First-principles data

According to r2SCAN+SOC, Ca₃W₂N₆ (101) [I4/mmm] (film 3.8 angstroms in thickness) has a theoretical band gap of 2.39 eV.